derived from Berry phases for the Born charges (r2SCAN+U) gives wolframite-type manganese(II) molybdate a max. principal BEC of Mo of 7.59 e.
derived from Berry phases for the Born charges (r2SCAN+U) predicts that MgMo2O4 (Fd-3m) has a max. principal BEC of Mo of 4.21 e.
derived from Berry phases for the Born charges (r2SCAN+U) predicts that double perovskite strontium nickel molybdate (I4/m) has a max. principal BEC of Mo of 7.63 e.
derived from Berry phases for the Born charges (r2SCAN+U) predicts that FeVMoO7 (P-1) has a max. principal BEC of Mo of 5.67 e.